DFT results

Formula & Symmetry & Functional & Bulk modulus B0 [GPa] \\
\hline
YMnPdGe2 & I-4m2 & PET-OMat-S (machine-learned potential) & 95 \\